- [Ru(C7H6N2)(H2O)5]³⁺ dissolved in water, octahedral, doublet, ligand bound by 1 ring N, protonated at ring N; ligand, in any protonation state: benzimidazole: B3LYP-D4/C-PCM with 12 explicit outer waters ⟨r(Ru–N_ring)⟩ 2.009 Å, average Ru–OH₂ bond length 2.076 Å, H-bond count with outer waters (solute as donor) 11, nHB accepted from outer-shell waters 1